{"compound": "tetragonal Mg₂Cu₃O₅", "space_group": "I-4m2", "system": "at 12 gigapascals", "method": "PET-OMat-S (machine-learned potential)", "volume per atom [Å^3/atom]": 9.9}